Computed values

[r2SCAN+rVV10] CuZn (110) deposited on sodium oxide (111): spacing = 2.85 Å
[r2SCAN+rVV10] cubic LaPt2 (111) on top of α-Li2O (111): shortest distance across = 2.60 Å, interface dipole = 2.55 eV
[r2SCAN+rVV10 with HSE06 band edges] orthorhombic KAs (010)/rhombohedral IGZO (11-20): valence offset (film less substrate) = 2.93 eV, conduction offset (film less substrate) = 1.29 eV
[r2SCAN+rVV10] rock-salt ThGe (100) on top of monoclinic niobium diarsenide (10-1): work of separation = 1.50 J/m², shortest distance across = 2.40 Å, contact potential = -1.19 eV